Calculated properties

crystal & case & method & remark & result \\
\hline
a-SiO$_{2}$ with 4.1 F/nm² & tricarbonyl(trimethylenemethane)ruthenium adsorbed, 1.45 nm² cell & transition-state theory on optB88-vdW//r2SCAN+rVV10 & not checked against measurements; one patch of a glass that a learned potential made; the slab has a lower form & Arrhenius activation energy for molecular desorption (250 °C) 0.79 eV; log10 of the molecular desorption rate constant in s⁻¹ at 150 °C 7.8; log10 of the molecular desorption rate constant in s⁻¹ at 250 °C 9.6; log10 of the molecular desorption rate constant in s⁻¹ at 350 °C 10.8; log10 of the molecular desorption rate constant in s⁻¹ at 450 °C 11.7 \\
TaBr$_{4}$Cl···Al(CH$_{3}$)$_{2}$Br product complex formed by gas-phase ligand exchange between TaBr$_{5}$ and Al(CH$_{3}$)$_{2}$Cl & singlet & ωB97X-D3(BJ) & - & Al-Br internuclear distance for the bond formed in going from reactants to products 2.45 Å; Mayer bond order of the new Al–Br bond made by the reaction 0.58 \\
gaseous BrF5⁺ & doublet, cation of: bromine pentafluoride & ωB97X-D3(BJ) & - & minimum center–ligand bond length r(Br–F) 1.654 Å; longest Br–F distance from the central atom to a ligand 1.712 Å; smallest angle between two Br–F bonds at the same Br atom 90 °; largest F–Br–F bond angle 177 ° \\
otherwise H-covered Si(001) with a (2×1) reconstruction & reaction GeH4(g) → GeH3* + H* (dissociative adsorption; GeH3 goes to the Ge atom and H to the Si atom) at the two atoms of one dimer (bare Si and bare Ge), 2.36 nm² cell & r2SCAN+rVV10 & - & zero-point energy correction to the activation energy from the adsorbed state -0.03 eV; ΔE$_{ZPE}$ of the TS with respect to the separated reactants 0.00 eV; ZPE correction to the adsorption energy of the unreacted adsorbed state 0.03 eV; ZPE correction to the reaction energy, separated reactants → product 0.05 eV \\